Simulation summary

| compound | system | method | remark | lower bound on the orders of magnitude by which uptake is faster on Cu(111) than on ZrO2 at 150 °C | lower bound on the orders of magnitude by which uptake is faster on Cu(111) than on ZrO2 at 250 °C | lower bound on the orders of magnitude by which uptake is faster on Cu(111) than on ZrO2 at 350 °C | maximum log10 ratio of uptake rates, Cu(111) over ZrO2, at 150 °C (upper bound) | maximum log10 ratio of uptake rates, Cu(111) over ZrO2, at 250 °C (upper bound) | maximum log10 ratio of uptake rates, Cu(111) over ZrO2, at 350 °C (upper bound) |
|---|---|---|---|---|---|---|---|---|---|
| bare Cu(111) versus hydroxylated monoclinic ZrO2(-111), with 4.5 bridging OH per nm² | initial uptake of HfCl4 after the inhibitor 3-hexyne (100 Pa; a full layer wherever it stays), p_precursor = 10 Pa | transition-state theory on optB88-vdW//r2SCAN+rVV10 (no better than guessing on published processes) | r2SCAN+rVV10 missed its lab check on sticking probabilities; first steps on ideal surfaces, not a film's selectivity; the limits are for a further step that takes 1 s or no time; this approach missed its lab check on selectivity; uptake on Cu(111) is rough; uptake on ZrO2 is rough | -8.1 | -9.6 | -10.6 | 0.0 | 0.0 | 0.0 |